According to LDA+SOC, Cl6 Ge1 K1 Li1 (space group No. 216) has a V/N of 22 Å³ per atom.
At the DFT-PBEsol level, Co3 Cr1 Ta2 (space group No. 166) shows a crystal density of 13.09 g/cm3, a nearest-neighbor distance averaged over all atoms of 2.473 Å, a unit-cell edge length a of 4.777 Å, a unit-cell parameter c of 11.37 Å and an avg. distance from Co to its 6 NNs of 2.374 Å.
At the DFT-HSE06 level, La1 N1 Sc2 (space group No. 166) shows a V/N of 21 Å³ per atom.
According to DFT-r2SCAN, VTiTaO6 (space group P42nm) has a V/N of 11 Å³ per atom.
At the rVV10 level, Co1 Pt1 Se4 (space group No. 10) (remark: without LO-TO splitting) shows a highest phonon wavenumber at q = 0 (without LO–TO splitting) of 254 1/cm.
At the DFT (LDA) level, Co1 H6 Lu1 (space group No. 166) shows a directionally averaged hole effective mass (harmonic mean) of 0.247 m_0, a G_VRH of 63.48 GPa, a Young's modulus (Voigt–Reuss–Hill average) of 157.4 GPa, an elastic stiffness constant C11 of 213.2 GPa and an elastic stiffness constant C12 of 56.88 GPa.
At the DFT-r2SCAN level, Al2 Si4 Ta3 (space group No. 5) shows a λe-ph of 0.156 and an electronic mean free path at T = 300 K of 24.27 nm.
According to DFT-PBEsol, Mg5 O6 Zn1 (space group No. 164) (under biaxial strain of +0.75% in the (0001) plane) (remark: without LO-TO splitting) has a highest phonon wavenumber at q = 0 (without LO–TO splitting) of 666 1/cm.